- Br adsorbed on clean Pd(111), coverage 11.4 nm⁻², reaction HBr(g) → Br(surface) + 1/2 H2(g), periodic surface cell, 0.79 nm² in area: RPBE//r2SCAN+rVV10 (remark: r2SCAN+rVV10 missed its lab check; a rebuilt layer, which a real surface needn't reach; its electronic state is in doubt; r2SCAN+rVV10's magnetism here may be an artefact) integral reaction energy at this coverage, averaged from zero coverage -0.16 eV
- 4H-SiC(0001):H (1 ML H on the top Si layer) after substitution of 12.2 H nm⁻² by Br, reaction H(surface) + 1/2 Br2(g) → Br(surface) + 1/2 H2(g), periodic surface cell, 0.98 nm² in area: r2SCAN+rVV10 (remark: this method missed its lab check on metals; a rebuilt layer, which a real surface needn't reach; on the hexagonally stacked one of this polytype's two terraces) integral reaction energy at this coverage, averaged from zero coverage -0.41 eV
- F adsorbed on clean Ag(111), coverage 6.9 nm⁻², reaction F(g) → F(surface), periodic surface cell, 0.86 nm² in area: r2SCAN+rVV10 (remark: this method missed its lab check) integral reaction energy at this coverage, averaged from zero coverage -3.61 eV
- β-Si3N4(10-10) with 4.5 NH2 and 4.5 NH per nm², after replacing 3.0 NH2 per nm² by F, reaction NH2(surface) + 1/2 F2(g) → F(surface) + 1/2 N2(g) + H2(g), 1.32 nm² cell: r2SCAN+rVV10 (remark: not checked against measurements) integral reaction energy at this coverage, averaged from zero coverage -2.91 eV
- H-terminated Ge(110) (one H per top Ge atom) with 1.5 HCl per nm² adsorbed, reaction HCl(g) → HCl(surface, split or whole), periodic surface cell, 1.36 nm² in area: rev-vdW-DF2//r2SCAN+rVV10 (remark: r2SCAN+rVV10 missed its lab check on metals; a rebuilt layer, which a real surface needn't reach) integral reaction energy at this coverage, averaged from zero coverage -0.27 eV, coverage-averaged reaction energy, 0.7 nm⁻² → this coverage -0.39 eV
- S adsorbed on clean Mo(211), coverage 6.2 nm⁻², reaction H2S(g) → S(surface) + H2(g), periodic surface cell, 0.97 nm² in area: RPBE//r2SCAN+rVV10 (remark: r2SCAN+rVV10 missed its lab check; r2SCAN+rVV10's magnetism here may be an artefact) integral reaction energy at this coverage, averaged from zero coverage -2.20 eV
- I adsorbed on clean Rh(111), coverage 1.3 nm⁻², reaction I(g) → I(surface), periodic surface cell, 0.75 nm² in area: RPBE//r2SCAN+rVV10 (remark: r2SCAN+rVV10 missed its lab check; its electronic state is in doubt; r2SCAN+rVV10's magnetism here may be an artefact) integral reaction energy at this coverage, averaged from zero coverage -2.61 eV
- diamond(111), with one H on each top C atom, after adsorbing 18.3 O per nm², reaction 1/2 O2(g) → O(surface), periodic surface cell, 0.88 nm² in area: RPBE//r2SCAN+rVV10 (remark: r2SCAN+rVV10 missed its lab check on metals) integral reaction energy at this coverage, averaged from zero coverage -0.92 eV, coverage-averaged reaction energy, 9.1 nm⁻² → this coverage -0.50 eV
- I-covered Si(100) at 1.7 I atoms/nm², starting from the clean p(2×2) buckled-dimer surface, reaction 1/2 I2(g) → I(surface), periodic surface cell, 1.18 nm² in area: RPA@PBEsol//r2SCAN+rVV10 (remark: r2SCAN+rVV10 missed its lab check on metals) integral reaction energy at this coverage, averaged from zero coverage -1.91 eV
- Br adsorbed on clean Ir(100), coverage 0.9 nm⁻², reaction Br(g) → Br(surface), periodic surface cell, 1.18 nm² in area: rev-vdW-DF2//r2SCAN+rVV10 (remark: r2SCAN+rVV10 missed its lab check) integral reaction energy at this coverage, averaged from zero coverage -3.27 eV
- HF-modified GaN(0001) (7.6 HF adsorbed per nm², top Ga initially 75% NH$_2$-capped and 25% NH$_3$-capped), reaction HF(g) → HF(surface, split or whole), periodic surface cell, 1.05 nm² in area: r2SCAN+rVV10 (remark: not checked against measurements; the polar slab has an unscreened field) integral reaction energy at this coverage, averaged from zero coverage -1.38 eV, coverage-averaged reaction energy, 5.7 nm⁻² → this coverage -1.25 eV
- initially bare amorphous Al2O3, after replacing 2.7 O per nm² by 2 Br each, reaction O(surface) + 2 HBr(g) → 2 Br(surface) + H2O(g), 1.11 nm² cell: RPBE//r2SCAN+rVV10 (remark: not checked against measurements; a rebuilt layer, which a real surface needn't reach; one patch of a glass that a learned potential made) integral reaction energy at this coverage, averaged from zero coverage -0.86 eV, coverage-averaged reaction energy, 0.9 nm⁻² → this coverage -0.49 eV
- O adsorbed on clean Ta(110), coverage 4.3 nm⁻², reaction 1/2 O2(g) → O(surface), periodic surface cell, 0.92 nm² in area: r2SCAN+rVV10 (remark: this method missed its lab check) integral reaction energy at this coverage, averaged from zero coverage -5.40 eV, coverage-averaged reaction energy, 3.3 nm⁻² → this coverage -5.29 eV
- I adsorbed on clean Al(100), coverage 3.1 nm⁻², reaction HI(g) → I(surface) + 1/2 H2(g), periodic surface cell, 1.27 nm² in area: r2SCAN+rVV10 (remark: this method missed its lab check; a rebuilt layer, which a real surface needn't reach) integral reaction energy at this coverage, averaged from zero coverage -1.53 eV
- initially clean monoclinic WO$_3$(001) with 0.9 O per nm² each replaced by 2 Cl, reaction O(surface) + 2 HCl(g) → 2 Cl(surface) + H2O(g), periodic surface cell, 1.08 nm² in area: r2SCAN+rVV10 (remark: not checked against measurements) integral reaction energy at this coverage, averaged from zero coverage -0.43 eV
- rearranged form of fluorinated monoclinic HfO2(-111), with F, after adsorbing 1.5 HF per nm², reaction HF(g) → HF(surface, split or whole), 1.31 nm² cell: r2SCAN+rVV10 (remark: not checked against measurements; a rebuilt layer, which a real surface needn't reach) integral reaction energy at this coverage, averaged from zero coverage -1.37 eV, coverage-averaged reaction energy, 0.8 nm⁻² → this coverage -1.60 eV
- initially bare hexagonal La2O3(0001), after replacing 0.8 O per nm² by 2 Cl each, reaction O(surface) + Cl2(g) → 2 Cl(surface) + 1/2 O2(g), 1.20 nm² cell: r2SCAN+rVV10 (remark: not checked against measurements) integral reaction energy at this coverage, averaged from zero coverage -2.12 eV
- HCl-modified AlN(0001) (6.0 HCl adsorbed per nm², top Al initially 75% NH$_2$-capped and 25% NH$_3$-capped), reaction HCl(g) → HCl(surface, split or whole), periodic surface cell, 1.00 nm² in area: RPBE//r2SCAN+rVV10 (remark: not checked against measurements; the polar slab has an unscreened field) integral reaction energy at this coverage, averaged from zero coverage -0.97 eV, coverage-averaged reaction energy, 4.0 nm⁻² → this coverage -1.05 eV
- clean (110) surface of GaAs following HCl adsorption to a coverage of 6.7 molecules/nm², reaction HCl(g) → HCl(surface, split or whole), periodic surface cell, 1.35 nm² in area: HSE06//r2SCAN+rVV10 (remark: r2SCAN+rVV10 missed its lab check on metals; a rebuilt layer, which a real surface needn't reach) integral reaction energy at this coverage, averaged from zero coverage -0.85 eV, coverage-averaged reaction energy, 4.4 nm⁻² → this coverage -0.09 eV
- initially bare NiSi(010), in the setting Pnma, whose b is the shortest axis, after adsorbing 14.2 N per nm², reaction 1/2 N2(g) → N(surface), 1.13 nm² cell: r2SCAN+rVV10 (remark: not checked against measurements; a rebuilt layer, which a real surface needn't reach; the starting surface has a lower form) integral reaction energy at this coverage, averaged from zero coverage -1.03 eV, coverage-averaged reaction energy, 10.6 nm⁻² → this coverage -1.17 eV
- H adsorbed on clean Ru(10$\bar{1}$0), coverage 13.1 nm⁻², reaction H(g) → H(surface), periodic surface cell, 0.92 nm² in area: r2SCAN+rVV10 (remark: this method missed its lab check; r2SCAN+rVV10's magnetism here may be an artefact) integral reaction energy at this coverage, averaged from zero coverage -2.95 eV
- α-quartz SiO2(10-10) with 7.6 vicinal silanols per nm², after adsorbing 6.1 HCl per nm², reaction HCl(g) → HCl(surface, split or whole), periodic surface cell, 1.31 nm² in area: RPBE//r2SCAN+rVV10 (remark: not checked against measurements) integral reaction energy at this coverage, averaged from zero coverage -0.01 eV, coverage-averaged reaction energy, 4.6 nm⁻² → this coverage 0.04 eV
- initially bare Nb(110), after adsorbing 4.3 S per nm², reaction 1/2 S2(g) → S(surface), 0.92 nm² cell: RPBE//r2SCAN+rVV10 (remark: r2SCAN+rVV10 missed its lab check) integral reaction energy at this coverage, averaged from zero coverage -3.68 eV, coverage-averaged reaction energy, 3.3 nm⁻² → this coverage -3.63 eV
- I adsorbed on clean W(110), coverage 4.7 nm⁻², reaction I(g) → I(surface), periodic surface cell, 0.85 nm² in area: r2SCAN+rVV10 (remark: this method missed its lab check) integral reaction energy at this coverage, averaged from zero coverage -3.76 eV